Compound & System & Functional & Remark & Result \\
\hline
amorphous HfO₂ film surface with an areal OH density of 6.7/nm² & (cyclopentadienyl)tris(dimethylamido)hafnium adsorbed on a full inhibitor layer of (dimethylamino)trimethylsilane (bound by SiMe3(NMe2) + H* → SiC3H9* + C2H7N; 2.5 per nm²), 10 Pa gas pressure, 1.19 nm² cell & transition-state theory on ωB97M-V//r²SCAN+rVV10 & not checked against measurements; one patch of a glass that a learned potential made; with estimated vibrations & log10(equilibrium coverage) of the molecularly adsorbed species at 250 °C, as a fraction of sites and with reactions neglected -6.3 \\
Ir(111)-supported Mo5 cluster & most stable configuration found, no reaction with the surface & GGA-PBEsol & the same calculation in r2SCAN+rVV10 missed its lab check; rests on an intact structure that is metastable against reacting with the surface & dissociation energy for loss of one atom as an isolated adatom 0.70 eV \\
bare Si(100) p(2×2) surface with tilted dimers & O atom (bonded to C) of intact adsorbed COS, adsorption density 0.85 nm⁻² & HSE06 ΔSCF on r²SCAN+rVV10 geometries & its lab check passed, but had no case like this; partly dissociated, with a bond stretched by over 18%; less sure, as electrons probably drifted into a level that the hole pulls down & O 1s BE (vs. E_vac of the adsorbate-free surface, one-point calibration to experiment) 536.22 eV \\
amorphous In-Ga oxide (In:Ga = 1:1) & O vacancy (charge +1; the missing O was bonded to 3 In and 1 Ga; nearest metals Ga at 1.8 Å, In at 2.3 Å, In at 2.6 Å, In at 2.7 Å and Ga at 3.6 Å) & LAK on r²SCAN geometries & not checked against measurements; a learned potential made the glass; this form is never the stable one in HSE06 & rms EPR linewidth ΔB_rms (whole pattern, In, Ga and H hyperfine structure) 99.4 mT; root-mean-square width of the entire electron spin resonance spectrum arising from indium, gallium and hydrogen hyperfine interactions (neglecting the nucleus that broadens it most) 17.3 mT; spin delocalization (participation ratio, fraction of the ~180-atom cell) 0.033 \\
amorphous InGaZnO₄ & 14 O atoms (those within 4 Å of the defect) at an O vacancy holding one H (charge +1; as H on metal; the missing O was bonded to 2 Ga and 1 Zn; nearest metals Ga at 1.8 Å, Zn at 2.0 Å, Ga at 2.8 Å, Zn at 3.2 Å and In at 3.3 Å) & r²SCAN & not checked against measurements; a learned potential made the glass; without the cell's charged background, about 0.2 eV higher per unit of positive charge & average initial-state O 1s core-level binding energy shift relative to the same atoms in the defect-free structure 0.06 eV \\
peroxide-type STH defect (q = +2) in a-InGaZnO (In/Ga/Zn = 4/1/1) & - & HSE06 & a learned potential made the glass; not checked against measurements, and a related check on crystals missed & standard deviation σ of the defect transition level between charge states +2 and 0, over sites at the VB top 0.08 eV; standard deviation of the (+2/0) charge transition level above the VBM, across sites at the top of the valence band 0.09 eV \\
aqueous-phase [Mn(NH₂OH)(H₂O)₅]2+ & octahedral, sextet, ligand bound by 1 O on N, protonated at amine N; ligand, in any protonation state: hydroxylamine & B3LYP-D4/C-PCM with 12 explicit outer waters & - & mean bond length from Mn to the ligand's O on N 2.213 Å; Mn–water bond distance (avg.) 2.238 angstrom; number of hydrogen bonds donated to outer-sphere water molecules 11; total number of HBs accepted from the outer solvating waters 5 \\
amorphous phase of In-Ga-Zn-O with 1:3:6 cation stoichiometry & O atom (bonded to 2 Ga and 1 Zn; 3.93 Å from the defect) at an O vacancy holding one H (charge +1; as H on metal; the missing O was bonded to 2 Ga and 1 Zn; nearest metals Ga at 1.8 Å, Zn at 2.3 Å, Ga at 2.3 Å, Zn at 3.1 Å and Ga at 3.1 Å) & r²SCAN & not checked against measurements; a learned potential made the glass; without the cell's charged background, about 0.2 eV higher per unit of positive charge; with the core hole its sign may differ & initial-state chemical shift of the O 1s binding energy from its mean in the defect-free film 0.38 eV; initial-state O 1s core-level binding energy shift relative to the same atom in the defect-free structure 0.05 eV \\
otherwise H-terminated Si₀.₇₅Ge₀.₂₅(001)-(2×1), coherently strained to Si (−1.0% strain) & reaction SiH2Cl2(g) → SiH2Cl* + Cl* (dissociative adsorption; SiH2Cl goes to the Ge atom and Cl to the Si atom) at the two atoms of one dimer (bare Si and bare Ge), A = 2.36 nm² per surface cell & rev-vdW-DF2//r²SCAN+rVV10 & not checked against measurements; one random arrangement of the alloy & adsorption energy of the reactant before it reacts (negative values mean binding) -0.39 eV; reaction energy relative to the separated reactants -1.87 eV \\
interstitial C at the Σ5 (210)[001] symmetric tilt grain boundary in CsCl-type RuAl & most stable interstitial site, one solute atom per 1.19 nm² & r²SCAN & not checked against measurements & segregation energy relative to an interstitial site in bulk RuAl (negative = favourable) -0.61 eV \\
Rh(C2H4)2Cp adsorbed on Al/Rh-terminated RhAl(110) & - & rev-vdW-DF2 & this method missed its lab check on binding energies & ΔG of adsorption at 200 °C and a pressure of 10 Pa, harmonic adsorbate model 0.55 eV; ΔG of adsorption at 300 °C and a pressure of 10 Pa, harmonic adsorbate model 0.81 eV; ΔG of adsorption at 400 °C and a pressure of 10 Pa, harmonic adsorbate model 1.07 eV \\
gas-phase ion-pair formation e⁻ + AlMe2(NCO) → AlMe2⁺ + NCO⁻ + e⁻ & - & CCSD(T)//ωB97X-D3(BJ) & not checked against measurements & minimum energy thermochemically required for the reaction at 0 K 8.09 eV \\